Ge vacancy near the SiO2/relaxed Si0.25Ge0.75(001) interface, 4.7 Å from interface 2 on the Si0.25Ge0.75 side, at a site with 3 Ge and 1 Si nearest neighbours; DFT-r2SCAN (remark: one site in one model; includes a wider rearrangement of the stack; not converged with the cell's size; a broken-symmetry spin state; the same calculation in HSE06 missed its lab check); defect transition level (-1/-2) above EV of Si0.25Ge0.75: 0.38 eV